Simulation summary

CuZnGe2O6 (space group R3) (on the lattice of CuZnSn2O6) was studied in PBE+U (remark: doubtful), where its density of states within about 0.2 eV of the Fermi level equals 0.426 states/eV per atom and its largest spin moment on one atom equals 0.594 μB.
Within DFT (PBEsol), PbNi2O3 (space group Cmmm) is found to have a density of states within about 0.2 eV of the Fermi level of 0.642 states/eV per atom, a spin polarisation near the Fermi level of -31.70 % and a largest spin moment on one atom of 0.238 μB.